O vacancy near the SiO2/Si(001) interface (model 2), 1.4 Å into the amorphous SiO2 from interface 1, total charge 0, reaction: Si-Si + H2O → Si-OH + H-Si by r²SCAN+rVV10 (remark: one path at one site in one model; not checked against measurements) -> barrier height for the reverse reaction 2.26 eV
fluorine-passivated Si(100)-2×1 surface with one fluorine atom on each dimer atom, etch step (*Si)SnF3 + HF(g) → *SiH + SnF4(g) (HF breaking the last Sn-Si back bond; once the site has reacted with 2 F2; Sn in place of the reacting Si atom), 1.18 nm² cell by rev-vdW-DF2//r²SCAN+rVV10 (remark: r2SCAN+rVV10 missed its lab check on barriers; may include the relief of strain in an etched pit) -> reverse barrier from the adsorbed products 1.05 eV
•Si≡C_3 centre near the polar-face 4H-SiC/SiO2 interface, 0.8 Å into the 4H-SiC from interface 1, the Si face, (0001), of 4H-SiC against SiO2, total charge 0, reaction: Si-H → bare Si + H in a nearby bond by RPBE (remark: one path at one site in one model; the bonds that change differ from those named; a lower spin state wasn't relaxed; the same calculation in HSE06 missed its lab check) -> barrier height for the reverse reaction 1.93 eV
an O vacancy near the interface of amorphous SiO2 on amorphous InGaZnO4 (model 2), 5.4 Å into the amorphous SiO2 from interface 1, total charge 0, reaction: Si-Si + a free H atom → Si• + H-Si, or a bridge of H by RPBE (remark: one path at one site in one model; a doubtful saddle; no saddle lies above both ends; not checked against measurements) -> barrier height for the reverse reaction 1.19 eV
AlN(10-10) surface with one NH2 on every surface Al atom and one H on every surface N atom, etch step *Al + *NH2 + HF(g) → *Al-F + NH3(g) (HF turning NH2 into NH3), 0.93 nm² cell by HSE06-D3(BJ)//r²SCAN+rVV10 (remark: not checked against measurements; a higher saddle may lie on the way; the saddle covers only a later part of the step; the saddle covers only part of the step) -> reverse barrier from the adsorbed products 1.29 eV
Ge dangling bond back-bonded to three Ge atoms near the GeO2/Ge(001) interface, 1.5 Å into the Ge from interface 2, total charge +1, reaction: Ge-H → bare Ge + H in a nearby bond by r²SCAN (remark: one path at one site in one model; more than one step, with one saddle converged; the products have a lower arrangement; a carrier stays in the bands, so the reacting atoms have another charge; not checked against measurements) -> barrier height for the reverse reaction 0.49 eV
Ga dangling bond back-bonded to three N atoms near the Al2O3/Al0.25Ga0.75N(0001) interface, 0.9 Å into the Al0.25Ga0.75N from interface 1, the Ga face, (0001), of Al0.25Ga0.75N against Al2O3, total charge 0, reaction: Ga-H + H2O → Ga-OH + H2 by HISS (remark: one path at one site in one model; the products have a lower arrangement; not checked against measurements) -> barrier height for the reverse reaction 0.94 eV, energy difference between final and initial states, E_f − Ei -0.10 eV
ordinary Al–O bond in the vicinity of the interface of amorphous Al2O3 on amorphous InGa3Zn2O8, 1.9 Å into the amorphous Al2O3 from interface 1, total charge 0, reaction: Al-O + H2 → Al-H + H-O by r²SCAN (remark: one path at one site in one model; the bonds that change differ from those named; the end is hardly a minimum; not checked against measurements) -> barrier height for the reverse reaction 0.03 eV, energy difference between final and initial states, E_f − Ei 0.84 eV
Si(001)-(2×1):H surface, apart from the reacting sites, reaction BH3(g) → BH2* + H* (dissociative adsorption; BH2 goes to the Ge atom and H to the Si atom) at the two atoms of one dimer (bare Si and bare Ge), 2.36 nm² cell by ωB97M-V//r²SCAN+rVV10 with a CCSD(T) cluster correction (remark: r2SCAN+rVV10 missed its lab check on barriers; other bonds change too) -> activation energy for the back reaction 0.18 eV
N-Si2 dangling bond near the polar Al0.25Ga0.75N/Si3N4 interfaces, 3.3 Å into the amorphous Si3N4 from interface 2, the N face, (000-1), of Al0.25Ga0.75N against Si3N4, total charge 0, reaction: N• + H2 → N-H + H by r²SCAN (remark: one path at one site in one model; the released atom ends up bonded, not free; more than one step, with one saddle converged; not checked against measurements) -> barrier height for the reverse reaction 1.73 eV
silanol-terminated SiO2(101) in the α-cristobalite structure, αOH = 4.9 OH/nm² (single silanols only), reaction O-Hf(NEt2)3* + H2O + H2O → O-Hf(NEt2)2(OH)* + HNEt2 + H2O (co-reactant's ligand exchange; following O-H* + Hf(NEt2)4 → O-Hf(NEt2)3* + HNEt2; the grafted Hf is bonded to one O and one OH of the surface), 1.63 nm² cell by r²SCAN+rVV10 (remark: this method missed its lab check on barriers; a barrierless path may exist; a higher saddle may lie on the way; a lower path may exist; other bonds change too) -> reverse barrier from the adsorbed products 1.32 eV, effective energy barrier including the desorption step (largest climb from any state to any later state) 0.69 eV
otherwise clean Si(001)-2×1 with one C atom in the nearest like top site not bonded to the site, reaction SiH3* → SiH2* + H* (decomposition of an adsorbed fragment; the group's H moves to a surface Si atom that is three or more bonds from its site, and its Si atom bonds to a surface Si atom that is bonded to its site) at the two atoms of one dimer (Si-SiH3 and Si-H), 2.36 nm² cell by RPBE//r²SCAN+rVV10 (remark: r2SCAN+rVV10 missed its lab check on barriers; a bare dimer is flat rather than buckled in some state; a lower path may exist; a spin crossing wasn't calculated; a structure isn't fully relaxed; its electronic state is in doubt; the product isn't quite the equation's) -> ΔE‡_rev (referenced to an intermediate) 0.40 eV
Ru(0001) with 6.0 Cl/nm² on the terrace, etch step *RuOCl + *Cl → RuOCl2(g) (the Ru is an adatom, and takes Cl from the terrace), 1.01 nm² cell by rev-vdW-DF2//r²SCAN+rVV10 (remark: not checked against measurements; a higher saddle may lie on the way; the saddle may be that of another motion) -> reverse barrier from the adsorbed products 0.30 eV
threefold-coordinated Ga atom with one dangling bond and three N neighbours, near the interface between SiO2 and the polar faces of GaN, 0.7 Å into the GaN from interface 1, the Ga face, (0001), of GaN against SiO2, total charge 0, reaction: Ga-H + H2O → Ga-OH + H2 by HISS (remark: one path at one site in one model; an end point may not be fully relaxed; more than one step, with one saddle converged; the path dips below its end; not checked against measurements) -> barrier height for the reverse reaction 0.53 eV
Si dangling bond (backed by three Si) near the interface of HfO2/SiO2 on Si(001) (model 2), 0.6 Å into the Si from interface 1, the upper (001) face of Si against SiO2, total charge 0, reaction: Si• + H2 → Si-H + H by HISS (remark: one path at one site in one model; the products have a lower arrangement; the same calculation in HSE06 missed its lab check) -> barrier height for the reverse reaction 0.07 eV, energy difference between final and initial states, E_f − Ei 1.04 eV
NH2/NH-terminated β-Si3N4(0001) (6.0 NH2 nm⁻², 6.0 NH nm⁻²), reaction N-MoCl4* + NH3 → N-MoCl3(NH2)* + HCl (co-reactant's ligand exchange; following N-H* + MoCl5 → N-MoCl4* + HCl; the grafted Mo is bonded to one N of the surface; one surface proton has also moved), 1.50 nm² cell by RPBE//r²SCAN+rVV10 (remark: r2SCAN+rVV10 missed its lab check on barriers; other bonds change too) -> reverse barrier from the adsorbed products 0.30 eV, effective energy barrier including the desorption step (largest climb from any state to any later state) 1.09 eV